Computed values

* Ru(EtBz)(CHD)/O3/H2 thermal ALD of Ru on Ru(10-15), doses: 10 Pa for 2 s then 100 Pa for 10 s then 100 Pa for 10 s, with 5 s purges, PhEt: ethylbenzene, chd: 1,3-cyclohexadiene: a mean-field microkinetic model on r2SCAN+rVV10//rev-vdW-DF2 (worse than guessing on published processes) (remark: this model missed its lab check; every site acts as a step edge in the model; the precursor already loosens a ligand as it lands; the model has no sink for the precursor's carbon, so any that stays limits growth; self-limited growth) net Ru growth per cycle (200 °C) 10 atoms/nm²